Computed values

[ωB97M-V/SMD//B3LYP-D4] Si-N bond scission by aqueous H3PO4 in Si(NH2)2(OH)-NHSiH3 (a model cluster for Si3N4), 6 further explicit waters, etchant at 1 mol/L, associative path (remark: this method missed its lab check; probably overstates the barrier, as another protonated group would leave first; another path, with a much lower barrier, may be taken instead; ωB97M-V's Si-N barriers are far below those from measured etch rates): gas-phase electronic contribution to ΔG‡ at 25 °C = -18.7 kJ/mol, implicit solvation contribution to the free energy barrier at 25 °C = 68.7 kJ/mol, ZPE part of the Gibbs barrier (25 °C) = -6.8 kJ/mol, thermal enthalpy contribution to ΔG‡ at 25 °C = 1.6 kJ/mol, entropic contribution (−TΔS‡) to the Gibbs free energy of activation at 25 °C = -4.2 kJ/mol
[ωB97M-V/SMD//B3LYP-D4] the aqueous oxidation of the In-P bond of In(OH)2(H2O)-PH2 (a cluster model of InP) by H2O2, 1 further explicit water, etchant at 1 mol/L, multistep oxidation (remark: this method missed its lab check; probably too high, as this functional overestimates saddles with a long O-O bond; the metal has fewer neighbors than in many solids, so may react far more easily than its film; the metal may hold too few waters; ωB97M-V's barriers on metals are below measured ones): gas-phase electronic contribution to ΔG‡ at 25 °C = 201.1 kJ/mol, implicit solvation contribution to the free energy barrier at 25 °C = -50.7 kJ/mol, ZPE part of the Gibbs barrier (25 °C) = -15.9 kJ/mol, thermal enthalpy contribution to ΔG‡ at 25 °C = 9.1 kJ/mol, entropic contribution (−TΔS‡) to the Gibbs free energy of activation at 25 °C = -21.4 kJ/mol
[ωB97M-V/SMD//B3LYP-D4] the aqueous cleavage of the Si-H bond of SiH-H on an edge of a ten-atom cage cut from silicon and capped with H, as on a (100) face (a cluster model of silicon) by OH⁻ with N(CH3)4⁺, 3 further explicit waters, etchant at 1 mol/L, its parts already together, associative path (remark: this method missed its lab check; B3LYP-D4 and ωB97M-V disagree, so the saddle may be misplaced): gas-phase electronic contribution to ΔG‡ at 25 °C = -70.7 kJ/mol, implicit solvation contribution to the free energy barrier at 25 °C = 59.3 kJ/mol, ZPE part of the Gibbs barrier (25 °C) = 3.6 kJ/mol, thermal enthalpy contribution to ΔG‡ at 25 °C = -0.6 kJ/mol, entropic contribution (−TΔS‡) to the Gibbs free energy of activation at 25 °C = 59.4 kJ/mol
[ωB97M-V/SMD//B3LYP-D4] Si(OSiH3)2(SiH3)-H + HF2⁻ + NH4⁺ (aq), Si-H bond cleavage (Si native oxide cluster model), 3 further explicit waters, etchant at 1 mol/L, its parts already together, associative path (remark: this method missed its lab check): gas-phase electronic contribution to ΔG‡ at 25 °C = 27.7 kJ/mol, implicit solvation contribution to the free energy barrier at 25 °C = -24.2 kJ/mol, ZPE part of the Gibbs barrier (25 °C) = 1.9 kJ/mol, thermal enthalpy contribution to ΔG‡ at 25 °C = -0.4 kJ/mol, entropic contribution (−TΔS‡) to the Gibbs free energy of activation at 25 °C = 57.1 kJ/mol
[ωB97M-V/SMD//B3LYP-D4] water attack on the SiN_x model cluster Si(NH2)3-NH2 in the aqueous phase with rupture of the Si–N bond, 2 further explicit waters, in pure water, associative path (remark: this method missed its lab check; ωB97M-V's Si-N barriers are far below those from measured etch rates): gas-phase electronic contribution to ΔG‡ at 25 °C = 13.6 kJ/mol, implicit solvation contribution to the free energy barrier at 25 °C = 11.9 kJ/mol, ZPE part of the Gibbs barrier (25 °C) = 9.8 kJ/mol, thermal enthalpy contribution to ΔG‡ at 25 °C = -3.7 kJ/mol, entropic contribution (−TΔS‡) to the Gibbs free energy of activation at 25 °C = 48.3 kJ/mol
[ωB97M-V/SMD//B3LYP-D4] Si–Ge bond cleavage in Si(GeH3)(SiH3)(OH)-GeH3 (a cluster model of SiGe) by F⁻ in aqueous solution, 3 further explicit waters, etchant at 1 mol/L, associative path (remark: this method missed its lab check; ωB97M-V's barriers for Ge and SiGe are far above those from measured etch rates): gas-phase electronic contribution to ΔG‡ at 25 °C = -97.7 kJ/mol, implicit solvation contribution to the free energy barrier at 25 °C = 87.7 kJ/mol, ZPE part of the Gibbs barrier (25 °C) = -5.2 kJ/mol, thermal enthalpy contribution to ΔG‡ at 25 °C = -1.5 kJ/mol, entropic contribution (−TΔS‡) to the Gibbs free energy of activation at 25 °C = 58.5 kJ/mol
[ωB97M-V/SMD//B3LYP-D4] NH3-assisted hydrolysis of the Si–N bond in the silicon nitride cluster model Si(NH2)(OH)2-NHSiH3 in aqueous solution, 3 further explicit waters, etchant at 1 mol/L, associative path (remark: this method missed its lab check; ωB97M-V's Si-N barriers are far below those from measured etch rates): gas-phase electronic contribution to ΔG‡ at 25 °C = 9.5 kJ/mol, implicit solvation contribution to the free energy barrier at 25 °C = -22.1 kJ/mol, ZPE part of the Gibbs barrier (25 °C) = 10.6 kJ/mol, thermal enthalpy contribution to ΔG‡ at 25 °C = 0.6 kJ/mol, entropic contribution (−TΔS‡) to the Gibbs free energy of activation at 25 °C = 50.9 kJ/mol
[ωB97M-V/SMD//B3LYP-D4] the aqueous oxidation of the Ga-As bond of Ga(OH)2(H2O)-AsH2 (a cluster model of GaAs) by H2O2, 1 further explicit water, etchant at 1 mol/L, multistep oxidation (remark: this method missed its lab check; B3LYP-D4 and ωB97M-V disagree, so the saddle may be misplaced; probably too high, as this functional overestimates saddles with a long O-O bond; the metal has fewer neighbors than in many solids, so may react far more easily than its film; the metal may hold too few waters; ωB97M-V's barriers on metals are below measured ones): gas-phase electronic contribution to ΔG‡ at 25 °C = -0.8 kJ/mol, implicit solvation contribution to the free energy barrier at 25 °C = 65.5 kJ/mol, ZPE part of the Gibbs barrier (25 °C) = -2.9 kJ/mol, thermal enthalpy contribution to ΔG‡ at 25 °C = -4.0 kJ/mol, entropic contribution (−TΔS‡) to the Gibbs free energy of activation at 25 °C = 58.1 kJ/mol